| Formula | Space group | Functional | Remark | Result |
|---|---|---|---|---|
| R-3c Ga2O3(01-12) on P-3m1 Rb2PtC2(10-10) | - | r2SCAN+rVV10 | - | interfacial work of separation 0.370 J/m²; shortest interatomic distance across the interface 2.86 Å; interface dipole potential 1.48 eV |
| CaO(100) (Fm-3m)/InI(010) (Cmcm) | - | r2SCAN+rVV10 | - | interfacial work of separation 0.386 J/m²; shortest interatomic distance across the interface 3.07 Å; interface dipole potential -0.708 eV |
| HfC(100) (Fm-3m)/TiN(100) (Fm-3m) | - | r2SCAN+rVV10 | - | interfacial work of separation 1.38 J/m²; shortest interatomic distance across the interface 2.11 Å; contact potential difference (CPD) 1.44 eV |
| Pt2Si(101) (I4/mmm)/Cu(110) (Fm-3m), coincidence cell 2 | - | r2SCAN+rVV10 | - | interfacial work of separation 3.28 J/m²; shortest interatomic distance across the interface 2.35 Å; contact potential difference (CPD) 0.563 eV |
| monoclinic GaGeO3 | No. 14 | DFT (r2SCAN) | - | modulus of rigidity 48 GPa; modulus of elasticity in tension 126 GPa |
| Cu2SiSe3(010) (Cc)/ZnTe(110) (F-43m) | - | r2SCAN+rVV10 | - | interfacial work of separation 0.184 J/m²; shortest interatomic distance across the interface 2.40 Å; interface dipole potential 0.196 eV |
| ScCl3(0001) (R-3)/Si(111) (Fd-3m) heterostructure | - | r2SCAN+rVV10 with HSE06 band edges | - | valence-band offset (ScCl3 minus Si) -2.62 eV; conduction-band offset (ScCl3 minus Si) 1.41 eV |
| C2/m NbSb2(001) on Amm2 BaTiO3(100) | - | r2SCAN+rVV10 with HSE06 band edges | this method failed a lab check: a barrier's change between two metals on one substrate | Schottky barrier Φn 0.213 eV; Schottky barrier Φp 3.30 eV |
| TlInS2(0001) (P6_3/mmc)/BN(0001) (P6_3/mmc) heterostructure | - | r2SCAN+rVV10 with HSE06 band edges | - | valence-band offset (TlInS2 minus BN) 2.56 eV; conduction-band offset (TlInS2 minus BN) -2.18 eV |
| NbIr(101) (P4/mmm)/Mg(10-11) (P6_3/mmc), coincidence cell 2 | - | r2SCAN+rVV10 | - | interfacial work of separation 2.67 J/m²; shortest interatomic distance across the interface 2.58 Å; contact potential difference (CPD) 0.450 eV |
| KNdTe2(10-14) (R-3m)/GaAs(110) (F-43m) heterostructure | - | r2SCAN+rVV10 with HSE06 band edges | 4f levels left out | valence-band offset (KNdTe2 minus GaAs) -0.251 eV; conduction-band offset (KNdTe2 minus GaAs) 0.0325 eV |
| NaH(100) (Fm-3m)/MgSe(100) (Fm-3m) | - | r2SCAN+rVV10 | - | interfacial work of separation 0.385 J/m²; shortest interatomic distance across the interface 2.11 Å; interface dipole potential -2.81 eV |
| P63mc MgTe(10-10) on Fm-3m CaF2(111) | - | r2SCAN+rVV10 | - | interfacial work of separation 0.477 J/m²; shortest interatomic distance across the interface 1.91 Å; interface dipole potential 1.32 eV |
| Zn0.625Cd0.375S0.125Se0.875/ZnSe heterojunction, (110) orientation, at the in-plane lattice constant of Zn0.625Cd0.375S0.125Se0.875 | - | HSE06 with spin–orbit coupling | - | conduction-band offset (ZnSe minus Zn0.625Cd0.375S0.125Se0.875) 0.216 eV; valence-band offset (Zn0.625Cd0.375S0.125Se0.875 minus ZnSe) -0.0921 eV; computed band gap of Zn0.625Cd0.375S0.125Se0.875 1.92 eV; computed band gap of ZnSe 2.04 eV |
| tetragonal CaLa2Bi2 | No. 127 | DFT (r2SCAN) | - | mass of Al taken up in step 1 relative to initial sample mass 2.2 % |
| Pnma GdScO3(100) on Pnma LaGaO3(001) | - | r2SCAN+rVV10 | - | interfacial work of separation 3.02 J/m²; shortest interatomic distance across the interface 1.98 Å; interface dipole potential -0.250 eV |